Calculated properties

Compound; Symmetry; Functional; Density-of-states mass of conduction electrons [m_e]; Effective density of states in the conduction band at 300 K [cm⁻³]; Splitting between the lowest and second-lowest conduction bands [eV]; Hole mass [m_e]; Density of states effective mass of holes [m_e]; Valence-band effective DOS at 300 K [cm⁻³]
ν-DyBO3; P-1; r2SCAN meta-GGA; 4.3; 2.2e+20; 0.19; 2.5; 3.2; 1.4e+20